Computed values

| Compound | Space group | Case | Theory | Remark | Result |
|---|---|---|---|---|---|
| wurtzite gallium mononitride | P6$_3$mc, no. 186 | complex formed by C replacing Ga and Sn replacing Ga | r²SCAN | - | metastable transition level above valence band (+2/+1) 1.64 eV; metastable transition level above valence band (+1/0) 1.52 eV |
| wurtzite AlN | P63mc | Ge on Al's site next to Zr on Al's site | HSE | - | metastable transition level above valence band (+2/+1) 3.91 eV; metastable transition level below conduction band (+2/+1) 1.69 eV; metastable transition level above valence band (+1/0) 3.88 eV; metastable transition level below conduction band (+1/0) 1.72 eV |
| MgO (magnesium monoxide) | Fm$\bar{3}$m, no. 225 | Ga replacing Mg | PBE0 | - | metastable transition level above valence band (+1/0) 6.30 eV; metastable transition level above valence band (0/-1) 5.83 eV |
| cubic Sc2O3 | Ia-3 | vacancy of O next to interstitial H | HSE | - | metastable transition level above valence band (+3/+2) 3.27 eV; metastable transition level below conduction band (+3/+2) 2.43 eV |
| ZrSiO4 | I41/amd | La on Zr's site next to N on O's site | r²SCAN | La_Zr–N_O(+3) may not be converged; the host may rearrange around La_Zr–N_O(+3) | metastable transition level above valence band (+3/+2) 0.55 eV |
| InGaZnO$_4$ (indium gallium zinc oxide) | P2/m, no. 10 | complex formed by N replacing O and a Zn-site vacancy, ordered alloy phase | r²SCAN | N_O–v_Zn can rearrange into a lower defect | metastable transition level above valence band (-1/-2) 0.73 eV |
| monoclinic hafnium dioxide | P2$_1$/c, no. 14 | Hf-site vacancy | r²SCAN | v_Hf(-4) may not be converged | metastable transition level above valence band (-3/-4) 1.15 eV |
| alpha-aluminium oxide | - | complex formed by N replacing O and Zr replacing Al | HSE | - | metastable transition level above valence band (+3/+2) 0.44 eV; metastable transition level below conduction band (+3/+2) 7.67 eV |